{"compound": "VHf2Se3Te3", "space_group": "Cm", "system": "freestanding sheet, layer count 1", "method": "r²SCAN+D3(BJ)", "mean NN distance [angstrom]": 2.672, "vertical height h between the lowest and highest atoms [angstrom]": 3.620, "unit-cell edge length a [angstrom]": 3.759, "b [angstrom]": 19.46}
{"compound": "InAuNi2Sb", "space_group": "P3m1", "system": "(11-20) surface, d_slab = 8.5 Å", "method": "r2SCAN", "mean NN distance [angstrom]": 2.573, "distance between the top and bottom atomic planes of the slab [angstrom]": 6.697, "separation of the closest pair of atoms [angstrom]": 2.462}
{"compound": "MgTiAu4", "system": "(010) film, about 9 Å thick ({001} on the underlying tetragonal axes), with Cu for the outermost Au", "method": "PBEsol", "mean NN distance [angstrom]": 2.634, "vertical height h between the lowest and highest atoms [angstrom]": 6.771, "nearest-neighbor distance between a substituted site and the rest of the film [angstrom]": 2.601}
{"compound": "AgCrTi2", "space_group": "P4/mmm", "system": "(110) surface, d_slab = 6.4 Å", "method": "r2SCAN", "mean NN distance [angstrom]": 2.577, "distance between the top and bottom atomic planes of the slab [angstrom]": 4.328, "separation of the closest pair of atoms [angstrom]": 2.418}